r2SCAN+rVV10 predicts that trigonal scandium diiodide in P-3m1 (remark: the magnetic order is undecided) has a net moment of 0.00 μB per atom.
DFT-PBE predicts that tetragonal LaIr$_2$Ga$_2$ in P4/nmm has a net moment of 0.00 μB per atom.
DFT-r2SCAN predicts that rhombohedral PbMgF$_6$ in R-3 has a net moment of 0.00 μB per atom.
DFT-PBE gives cubic Y$_2$PdCu in Fm-3m a net moment of 0.00 μB per atom.
DFT-r2SCAN predicts that tetragonal Ti$_2$IrGa$_8$ in P4/mmm has a net moment of 0.00 μB per atom.
DFT-r2SCAN predicts that tetragonal tungsten digermanide in I4/mmm has a net moment of 0.00 μB per atom.
DFT-r2SCAN gives tetragonal TiZn in P4/mmm a net moment of 0.00 μB per atom.
DFT-r2SCAN predicts that A15 Nb$_3$Sb has a net moment of 0.00 μB per atom.
DFT-r2SCAN predicts that cubic SrV$_2$Al$_{20}$ in Fd-3m has a net moment of 0.00 μB per atom.
DFT-r2SCAN gives CeN in Fm-3m (remark: the magnetic order is undecided) a net moment of 0.34 μB per atom.
r2SCAN+U predicts that orthorhombic Sr$_2$NiO$_3$ in Immm has a net moment of 0.00 μB per atom.
DFT-r2SCAN gives monoclinic Y$_3$NiGa in C2/m a net moment of 0.19 μB per atom.
r2SCAN+rVV10 gives Ba3AsO in Pnma a net moment of 0.00 μB per atom.
r2SCAN+rVV10 predicts that Li2TiMoO6 in R3 has a net moment of 0.00 μB per atom.
DFT-r2SCAN gives arsenolite (tetraarsenic hexoxide) a net moment of 0.00 μB per atom.
DFT-PBE predicts that tetragonal CsRh$_2$S$_2$ in I4/mmm has a net moment of 0.00 μB per atom.
DFT-r2SCAN predicts that wurtzite gallium(III) phosphide has a net moment of 0.00 μB per atom.
DFT-r2SCAN predicts that monoclinic Tl$_2$Sr$_3$Pb$_2$F$_{12}$ in Cm has a net moment of 0.00 μB per atom.
DFT-r2SCAN predicts that orthorhombic Tb$_2$Ni$_2$In in Cmmm (remark: 4f moments left out) has a net moment of 0.00 μB per atom.
r2SCAN+rVV10 predicts that orthorhombic Ca$_3$Sn$_4$S$_7$ in Imm2 has a net moment of 0.00 μB per atom.
r2SCAN+rVV10 predicts that tetragonal Li$_{12}$MgTa$_4$O$_{17}$ in I4/m has a net moment of 0.00 μB per atom.
DFT-r2SCAN predicts that monoclinic lanthanum metaborate in C2/c has a net moment of 0.00 μB per atom.
r2SCAN+rVV10 gives trigonal palladium thiophosphate in P-3m1 a net moment of 0.00 μB per atom.
DFT-PBE gives BaTh2IrPt2 in Cmcm a net moment of 0.00 μB per atom.
DFT-r2SCAN predicts that hexagonal RhIrB$_2$ in P-6m2 has a net moment of 0.00 μB per atom.
DFT-r2SCAN predicts that ZrNbCo2As2 in P21/m has a net moment of 0.17 μB per atom.
DFT-PBEsol gives tetragonal ScIr$_2$Si$_2$ in I4/mmm a net moment of 0.00 μB per atom.
DFT-PBE gives ScGa2 in Imma a net moment of 0.00 μB per atom.
r2SCAN+D4 predicts that tetragonal thorium nitride fluoride in P4/nmm has a net moment of 0.00 μB per atom.
DFT-r2SCAN predicts that Na3Al3(PO4)4 in C2/c has a net moment of 0.00 μB per atom.
DFT-PBE predicts that rock-salt lutetium monoselenide has a net moment of 0.00 μB per atom.
DFT-r2SCAN gives tetragonal GdCoGa$_5$ in P4/mmm a net moment of 0.00 μB per atom.